Calculated properties

## Ag₃InTiSe₄ (space group P4̄3m)
r²SCAN+rVV10 results
nearest neighbours (Ti–Se): 2.44 Å
nearest neighbours (Ag–Se): 2.64 Å
nearest neighbours (In–Se): 3.01 Å

## Ca₂InSbAs (space group P2₁/m)
r²SCAN+rVV10 results
nearest neighbours (In–As): 2.66 Å
nearest neighbours (Ca–As): 2.96 Å
nearest neighbours (In–Sb): 3.16 Å

## Si₃H (space group R3̄m)
r²SCAN+rVV10 results
nearest neighbours (Si–H): 1.49 Å
nearest neighbours (Si–Si): 2.34 Å

## Ti5NiIr4 (space group P4/mmm)
r²SCAN results
nearest neighbours (Ti–Ni): 2.59 Å
nearest neighbours (Ti–Ir): 2.67 Å